Simulation summary

LC-ωPBE-D3(BJ)/SMD//B3LYP-D4 gives aqueous-phase Al–O bond breaking by the OH⁻ anion in aluminum silicate modeled by the Al(OH)₂(H₂O)-OSi(OH)₃ cluster (3 further explicit waters, etchant at 1 mol/L) (remark: this method missed its lab check; includes the metal's uptake of water; the metal may hold too few waters; forms with a further bridge, which can be much lower, were left out) a free energy of the pre-reaction complex with respect to the isolated reactants at 25 °C of -67.1 kJ/mol and a Gibbs free energy change from the separated reactants to the product complex at 25 °C of -50.7 kJ/mol.
LC-ωPBE-D3(BJ)/SMD//B3LYP-D4 predicts that the aqueous cleavage of the Si-N bond of Si(NHSiH3)2(OH)-NHSiH3 (a cluster model of silicon nitride) by water (helped by H2PO4⁻) (3 further explicit waters, etchant at 1 mol/L, associative path) (remark: this method missed its lab check) has a free energy of the pre-reaction complex with respect to the isolated reactants at 25 °C of 15.1 kJ/mol, a ΔG of TS1 for Si-O bond formation at 25 °C with respect to the separate reactants of 74.9 kJ/mol, a ΔG(INT1, adduct) at 25 °C relative to separated reactants of 58.2 kJ/mol, a free energy of the hydrogen-transfer transition state TS2 with respect to the isolated reactants at 25 °C of 56.6 kJ/mol, a free energy of intermediate 2 (an adduct) with respect to the isolated reactants at 25 °C of 34.3 kJ/mol and a Gibbs free energy change from the separated reactants to the product complex at 25 °C of -8.6 kJ/mol.
ωB97M-V/SMD//B3LYP-D4 predicts that H₂SO₄-induced splitting of Sn(OH)₃-OSn(OH)₃ (SnO₂ model cluster) at its Sn–O bond under aqueous conditions (3 additional explicit water molecules, 1 M preassociated etchant, incoming ligand binds to the metal first) (remark: this method missed its lab check; includes the metal's uptake of water; the metal may hold too few waters; forms with a further bridge, which can be much lower, were left out) has a free energy of the pre-reaction complex with respect to the isolated reactants at 25 °C of -102.5 kJ/mol, a ΔG of TS1 for Sn-O bond formation at 25 °C with respect to the separate reactants of -84.0 kJ/mol, a free energy of intermediate 1 (bond not yet cleaved, new ligand other than water bound to the metal) at 25 °C with respect to the separated reactants of -142.0 kJ/mol, a ΔG of the second intermediate vs. separated reactants (bond intact, new ligand other than H2O on the metal, 25 °C) of -91.0 kJ/mol, a Gibbs energy ΔG of the Sn–O bond-breaking transition state TS3 at 25 °C referenced to infinitely separated reactants of -88.1 kJ/mol and a Gibbs free energy change from the separated reactants to the product complex at 25 °C of -93.4 kJ/mol.
ωB97M-V/C-PCM//B3LYP-D4 predicts that the aqueous oxidation of the Si-H bond of Si(SiH3)(NH2)(OH)-H (a cluster model of silicon with nitrogen) by peracetic acid (3 further explicit waters, etchant at 1 mol/L, multistep oxidation) (remark: this method missed its lab check) has a free energy of the pre-reaction complex with respect to the isolated reactants at 25 °C of 36.0 kJ/mol, a ΔG of TS1 for Si-O bond formation at 25 °C with respect to the separate reactants of 40.1 kJ/mol, a G(adduct intermediate) − G(separated reactants) at 25 °C of -8.1 kJ/mol, a G(TS2) − G(separated reactants) at 25 °C (TS2: H–O formation, Si–H and O–O cleavage) of 51.4 kJ/mol and a Gibbs free energy change from the separated reactants to the product complex at 25 °C of -453.9 kJ/mol.
PBE0-D3(BJ)/SMD//B3LYP-D4 gives the aqueous cleavage of the Si-O bond of Si(OH)F2-OSiH3 (a cluster model of SiO2) by H3PO4 with H3O⁺ (3 further explicit waters, etchant at 1 mol/L, its parts already together, associative path) (remark: this method missed its lab check) a free energy of the pre-reaction complex with respect to the isolated reactants at 25 °C of 15.1 kJ/mol, a ΔG of TS1 for Si-O bond formation at 25 °C with respect to the separate reactants of 38.0 kJ/mol, a ΔG(INT1, adduct) at 25 °C relative to separated reactants of 27.6 kJ/mol, a free energy of the hydrogen-transfer transition state TS2 with respect to the isolated reactants at 25 °C of 52.4 kJ/mol, a free energy of intermediate 2 (an adduct) with respect to the isolated reactants at 25 °C of 50.6 kJ/mol and a Gibbs energy ΔG of the Si–O bond-breaking transition state TS3 at 25 °C referenced to infinitely separated reactants of 55.0 kJ/mol.
LC-ωPBE-D3(BJ)/SMD//B3LYP-D4 predicts that Si–Si backbond rupture by OH⁻ in an aqueous medium at a Si(100) site modeled as Si(OH)F-Si on an edge of a Si10 cage with H termination (3 extra explicit H2O, [etchant] = 1 M, associative pathway) (remark: this method missed its lab check) has a free energy of the pre-reaction complex with respect to the isolated reactants at 25 °C of -26.3 kJ/mol, a G(TS1) − G(separated reactants) for Si–O bond formation with H transfer at 25 °C of 35.3 kJ/mol, a ΔG(INT1, adduct) at 25 °C relative to separated reactants of -22.8 kJ/mol, a G_rel of the second TS (Si–Si bond rupture, 25 °C, zero at the isolated reactants) of -4.9 kJ/mol, a relative free energy of the bond-cleaved second intermediate bearing a new group on its center (25 °C, sum of isolated reactants set to zero) of -18.1 kJ/mol and a free energy of the H-transfer transition state TS3 relative to the isolated reactants at 25 °C of -9.3 kJ/mol.
r2SCAN-D4/SMD//B3LYP-D4 gives H₃PO₄-induced splitting of Ge(SiH₃)(OH)₂-SiH₃ (SiGe model cluster) at its Ge–Si bond under aqueous conditions (1 M etchant, +3 explicit H2O, direct reaction, no adduct formed) (remark: this method missed its lab check) a free energy of the pre-reaction complex with respect to the isolated reactants at 25 °C of 5.5 kJ/mol, a ΔG(separated reactants → intermediate) at 25 °C, with the bond cleaved and a new substituent on the central atom of 140.5 kJ/mol, a free energy of the second transition state (2 hydrogen transfers) with respect to the isolated reactants at 25 °C of 135.6 kJ/mol and a Gibbs free energy change from the separated reactants to the product complex at 25 °C of -12.4 kJ/mol.
LC-ωPBE-D3(BJ)/SMD//B3LYP-D4 gives the aqueous cleavage of the Ge-S bond of Ge(OH)3-SGeH3 (a cluster model of sulfur-passivated germanium) by water (model with 3 extra explicit waters, reacting associatively in pure water) (remark: this method missed its lab check) a free energy of the pre-reaction complex with respect to the isolated reactants at 25 °C of 15.0 kJ/mol, a Gibbs free energy of the first transition state (Ge-O bond formation and 2 H transfers) relative to the separated reactants at 25 °C of 70.6 kJ/mol, a G(adduct intermediate) − G(separated reactants) at 25 °C of 74.3 kJ/mol, a Gibbs energy of the Ge–S cleavage transition state (TS2) at 25 °C measured from the reactants at infinite separation of 93.7 kJ/mol and a Gibbs free energy change from the separated reactants to the product complex at 25 °C of 30.8 kJ/mol.
r2SCAN-D4/SMD//B3LYP-D4 predicts that Si-Br cleavage in SiH₂(SiH₃)-Br by F⁻ (halogen-etched Si cluster model, aqueous) (3 extra explicit H2O, [etchant] = 1 M, associative pathway) (remark: this method missed its lab check) has a free energy of the pre-reaction complex with respect to the isolated reactants at 25 °C of 30.6 kJ/mol, a G(adduct intermediate) − G(separated reactants) at 25 °C of -28.6 kJ/mol and a Gibbs free energy change from the separated reactants to the product complex at 25 °C of -47.2 kJ/mol.
r2SCAN-D4/SMD//B3LYP-D4 predicts that the aqueous oxidation of the Ge-Si bond of Ge(SiH3)(OH)2-SiH3 (a cluster model of SiGe) by H2O2 (6 further explicit waters, etchant at 1 mol/L, multistep oxidation) (remark: this method missed its lab check) has a free energy of the pre-reaction complex with respect to the isolated reactants at 25 °C of 8.7 kJ/mol, a Gibbs free energy of the first transition state (Si-O bond formation and 3 H transfers) relative to the separated reactants at 25 °C of 62.4 kJ/mol, an IM1 Gibbs energy minus the sum of the isolated reactant Gibbs energies (bond unbroken, T = 25 °C) of 41.8 kJ/mol, a Gibbs free energy of the second intermediate (bond cleaved, nothing in its place) relative to the separated reactants at 25 °C of 32.8 kJ/mol, a Gibbs energy of the third transition state relative to the separated reactants (Ge-O forms, O-O breaks and 2 H transfers, 25 °C) of 48.0 kJ/mol and a Gibbs free energy change from the separated reactants to the product complex at 25 °C of -435.3 kJ/mol.
PBE0-D3(BJ)/SMD//B3LYP-D4 predicts that the oxidation of the Si–Si bond in the silicon cluster model SiH₂(SiH₃)-SiH₃ by ClO⁻ in aqueous solution (3 more waters included explicitly, 1 mol dm⁻³ etchant, oxidation proceeds stepwise) (remark: this method missed its lab check) has a free energy of the pre-reaction complex with respect to the isolated reactants at 25 °C of 43.2 kJ/mol, a ΔG of TS1 for Si-O bond formation at 25 °C with respect to the separate reactants of 55.3 kJ/mol, a G(adduct intermediate) − G(separated reactants) at 25 °C of 47.0 kJ/mol, a Gibbs energy of the second transition state relative to the separated reactants (Si-O forms, Si-Si breaks and O-Cl breaks, 25 °C) of 52.6 kJ/mol and a Gibbs free energy change from the separated reactants to the product complex at 25 °C of -414.9 kJ/mol.
ωB97M-V/C-PCM//B3LYP-D4 predicts that water-induced Si–O bond scission in aqueous Si(OSiH₃)F₂-OSiH₃ (a molecular model of SiO₂) (model with 3 extra explicit waters, reacting associatively in pure water) (remark: this method missed its lab check) has a free energy of the pre-reaction complex with respect to the isolated reactants at 25 °C of 26.2 kJ/mol, a ΔG of TS1 for Si-O bond formation at 25 °C with respect to the separate reactants of 41.9 kJ/mol, a ΔG(INT1, adduct) at 25 °C relative to separated reactants of 32.0 kJ/mol, a free energy of intermediate 2 (an adduct) with respect to the isolated reactants at 25 °C of 48.6 kJ/mol, a free energy of the H-transfer transition state TS3 relative to the isolated reactants at 25 °C of 48.2 kJ/mol and a relative free energy ΔG of the adduct INT3 at 25 °C with the separated reactants as reference of 44.2 kJ/mol.
LC-ωPBE-D3(BJ)/SMD//B3LYP-D4 predicts that the aqueous cleavage of the Si-O bond of Si(CH3)3-OSi(OH)3 (a cluster model of a silylated oxide or low-k film) by water (helped by H2SO4) (3 additional explicit water molecules, 1 M preassociated etchant, direct pathway without adduct formation) (remark: this method missed its lab check) has a free energy of the pre-reaction complex with respect to the isolated reactants at 25 °C of 13.2 kJ/mol, a Gibbs energy of the transition state relative to the separated reactants (Si-O forms, Si-O breaks and H transfer, 25 °C) of 88.2 kJ/mol and a Gibbs free energy change from the separated reactants to the product complex at 25 °C of 35.3 kJ/mol.
PBE0-D3(BJ)/SMD//B3LYP-D4 predicts that the hydrolysis of the Si–O bond of Si(CH₃)₃-OSi(CH₃)₃ in aqueous solution (adduct-free direct route in pure H₂O, 3 explicit waters in addition to the reactants) (remark: this method missed its lab check) has a free energy of the pre-reaction complex with respect to the isolated reactants at 25 °C of 19.2 kJ/mol, a free energy of activation (ΔG‡) measured from the separate reactants for replacing one Si-O bond by a new Si-O bond with 4 hydrogen transfers at 25 °C of 160.6 kJ/mol and a Gibbs free energy change from the separated reactants to the product complex at 25 °C of 24.9 kJ/mol.
ωB97M-V/C-PCM//B3LYP-D4 predicts that the aqueous cleavage of the B-N bond of B(OH)2-NHB(NH2)2 (a cluster model of boron nitride) by F⁻ (3 extra explicit H2O, [etchant] = 1 M, associative pathway) (remark: this method missed its lab check) has a free energy of the pre-reaction complex with respect to the isolated reactants at 25 °C of 19.2 kJ/mol, a ΔG of TS1 for B-F bond formation at 25 °C with respect to the separate reactants of 70.9 kJ/mol, a ΔG(INT1, adduct) at 25 °C relative to separated reactants of 50.8 kJ/mol, a free energy of the hydrogen-transfer transition state TS2 with respect to the isolated reactants at 25 °C of 68.8 kJ/mol, a free energy of intermediate 2 (an adduct) with respect to the isolated reactants at 25 °C of 63.2 kJ/mol and a free energy of the H-transfer transition state TS3 relative to the isolated reactants at 25 °C of 75.9 kJ/mol.
LC-ωPBE-D3(BJ)/SMD//B3LYP-D4 predicts that the aqueous cleavage of the Si-O bond of Si(OSi(OH)3)2(OH)-OSi(OH)3 (a cluster model of SiO2) by HF with H3O⁺ (3 extra explicit H2O, [preassociated etchant] = 1 M, associative mechanism) (remark: this method missed its lab check) has a free energy of the pre-reaction complex with respect to the isolated reactants at 25 °C of 25.9 kJ/mol, a G(TS1) − G(separated reactants) for Si–F bond formation with H transfer at 25 °C of 68.7 kJ/mol, a G(adduct intermediate) − G(separated reactants) at 25 °C of 54.5 kJ/mol, a Gibbs free energy of TS2 (Si–O bond cleavage with H transfer) relative to the separated reactants at 25 °C of 59.7 kJ/mol and a Gibbs free energy change from the separated reactants to the product complex at 25 °C of 23.8 kJ/mol.
LC-ωPBE-D3(BJ)/SMD//B3LYP-D4 predicts that the aqueous cleavage of the Si-H bond of Si(BH3⁻)(SiH3)(OH)-H (a cluster model of silicon with boron) by OH⁻ (3 extra explicit H2O, [etchant] = 1 M, associative pathway) (remark: this method missed its lab check; continuum solvation is poor at so high a charge) has a free energy of the pre-reaction complex with respect to the isolated reactants at 25 °C of 25.0 kJ/mol, a ΔG of TS1 for Si-O bond formation at 25 °C with respect to the separate reactants of 74.8 kJ/mol, a ΔG(INT1, adduct) at 25 °C relative to separated reactants of 70.1 kJ/mol, a Gibbs energy of the Si–H cleavage transition state (TS2) at 25 °C measured from the reactants at infinite separation of 85.1 kJ/mol, a relative free energy of the bond-cleaved second intermediate bearing a new group on its center (25 °C, sum of isolated reactants set to zero) of 40.0 kJ/mol and a free energy of the H-transfer transition state TS3 relative to the isolated reactants at 25 °C of 47.6 kJ/mol.
PBE0-D3(BJ)/SMD//B3LYP-D4 gives the aqueous reaction of H₃PO₄ with Zr(OH)₃-NHZr(OH)₃ (a model cluster for the oxidised surface of zirconium nitride) that breaks the Zr–N bond (1 M etchant, 3 more waters treated explicitly, bond from the metal to the incoming group forms first) (remark: this method missed its lab check; includes the metal's uptake of water; the metal may hold too few waters; forms with a further bridge, which can be much lower, were left out) a free energy of the pre-reaction complex with respect to the isolated reactants at 25 °C of -140.7 kJ/mol, a ΔG of TS1 for Zr-O bond formation at 25 °C with respect to the separate reactants of -137.1 kJ/mol, a ΔG of the intermediate vs. separated reactants (bond intact, new ligand other than H2O on the metal, 25 °C) of -176.1 kJ/mol and a Gibbs free energy change from the separated reactants to the product complex at 25 °C of -211.1 kJ/mol.
ωB97M-V/C-PCM//B3LYP-D4 gives the aqueous cleavage of the Zn-O bond of Zn(OH)(H2O)2-OSn(OH)3 (a cluster model of an oxide of In, Ga, Zn or Sn, such as IGZO or ITO) by HF with H3O⁺ (3 further explicit waters, etchant at 1 mol/L, its parts already together, a path on which the metal first binds the new group) (remark: this method missed its lab check; includes the metal's uptake of water; the metal may hold too few waters; forms with a further bridge, which can be much lower, were left out) a free energy of the pre-reaction complex with respect to the isolated reactants at 25 °C of -117.8 kJ/mol, a ΔG of TS1 for Zn-F bond formation at 25 °C with respect to the separate reactants of -115.3 kJ/mol, a free energy of intermediate 1 (bond not yet cleaved, new ligand other than water bound to the metal) at 25 °C with respect to the separated reactants of -136.0 kJ/mol, a free energy of the hydrogen-transfer transition state TS2 with respect to the isolated reactants at 25 °C of -119.8 kJ/mol, a ΔG of the second intermediate vs. separated reactants (bond intact, new ligand other than H2O on the metal, 25 °C) of -133.6 kJ/mol and a Gibbs free energy change from the separated reactants to the product complex at 25 °C of -121.7 kJ/mol.
DLPNO-CCSD(T)/CBS//B3LYP-D4 plus ωB97M-V/SMD solvation gives acid hydrolysis of the Ge–O bond in Ge(OH)₃-OSiH₃ (a cluster model of SiGe oxide) with aqueous H₃O⁺ (3 extra explicit H2O, [etchant] = 1 M, associative pathway) (remark: this method missed its lab check; probably too high, as the hydronium must stay beside the bond) a free energy of the pre-reaction complex with respect to the isolated reactants at 25 °C of 32.2 kJ/mol, a ΔG of TS1 for Ge-O bond formation at 25 °C with respect to the separate reactants of 56.2 kJ/mol, a ΔG(INT1, adduct) at 25 °C relative to separated reactants of 59.6 kJ/mol, a free energy of intermediate 2 (an adduct) with respect to the isolated reactants at 25 °C of 68.8 kJ/mol, a Gibbs free energy of TS3 (Ge-O bond cleavage and H transfer) relative to the separated reactants at 25 °C of 68.7 kJ/mol and a Gibbs free energy change from the separated reactants to the product complex at 25 °C of 50.2 kJ/mol.
r2SCAN-D4/SMD//B3LYP-D4 predicts that Si–O bond cleavage in SiF₃-OSi(OH)F₂ (a cluster model of SiO₂) by OH⁻ in aqueous solution (3 extra explicit H2O, [etchant] = 1 M, associative pathway) (remark: this method missed its lab check) has a free energy of the pre-reaction complex with respect to the isolated reactants at 25 °C of -46.5 kJ/mol, a ΔG(INT1, adduct) at 25 °C relative to separated reactants of -62.5 kJ/mol, a free energy of the second transition state (3 hydrogen transfers) with respect to the isolated reactants at 25 °C of -64.8 kJ/mol, a free energy of intermediate 2 (an adduct) with respect to the isolated reactants at 25 °C of -101.6 kJ/mol, a G(TS3, Si-O forming) − G(separated reactants) at 25 °C of -68.9 kJ/mol and a relative free energy ΔG of the adduct INT3 at 25 °C with the separated reactants as reference of -75.0 kJ/mol.
PBE0-D3(BJ)/SMD//B3LYP-D4 predicts that the aqueous B(OH)₂-OB(OH)₂ + F⁻ reaction (B–O cleavage, B₂O₃ cluster model) (3 extra explicit H2O, [etchant] = 1 M, associative pathway) (remark: this method missed its lab check) has a free energy of the pre-reaction complex with respect to the isolated reactants at 25 °C of 8.7 kJ/mol, a ΔG of TS1 for B-F bond formation at 25 °C with respect to the separate reactants of 36.1 kJ/mol, a G(adduct intermediate) − G(separated reactants) at 25 °C of 6.8 kJ/mol, a Gibbs energy of the B–O cleavage transition state (TS2) at 25 °C measured from the reactants at infinite separation of 69.2 kJ/mol and a Gibbs free energy change from the separated reactants to the product complex at 25 °C of 6.0 kJ/mol.
LC-ωPBE-D3(BJ)/SMD//B3LYP-D4 predicts that Ge–H oxidation in Ge(SiH₃)₂(OH)–H (SiGe model cluster) by HO₂⁻(aq) (3 more waters included explicitly, 1 mol dm⁻³ etchant, oxidation proceeds stepwise) (remark: this method missed its lab check) has a free energy of the pre-reaction complex with respect to the isolated reactants at 25 °C of 22.5 kJ/mol, a G(adduct intermediate) − G(separated reactants) at 25 °C of 19.7 kJ/mol, a G(TS2) − G(separated reactants) at 25 °C (TS2: H–O formation, Ge–H and O–O cleavage) of 142.4 kJ/mol and a Gibbs free energy change from the separated reactants to the product complex at 25 °C of -357.1 kJ/mol.
r2SCAN-D4/SMD//B3LYP-D4 gives the aqueous-phase reaction of HCl with Ge(GeH₃)₃–OH (germanium cluster model) that breaks the Ge–O bond (3 additional explicit water molecules, 1 M preassociated etchant, direct pathway without adduct formation) (remark: this method missed its lab check) a free energy of the pre-reaction complex with respect to the isolated reactants at 25 °C of 9.3 kJ/mol, a transition-state free energy at 25 °C for germanium–chlorine bond formation, germanium–oxygen bond cleavage and 2 hydrogen transfers, referenced to infinitely separated reactants of 28.0 kJ/mol and a Gibbs free energy change from the separated reactants to the product complex at 25 °C of -3.2 kJ/mol.